{"formula": "Si", "case": "substitutional Al dopant complexed with a substitutional Ga dopant (AlSi–GaSi), charge -1, spin 1/2, about C3v symmetry, nucleus: Si with 4 Si at 2.35 to 2.36 Å, 5.83 Å from the atom with the most spin, mean of 3 alike", "xc": "r²SCAN on HSE06 geometries", "net spin on the atom (in its Voronoi cell) [electrons]": 0.014}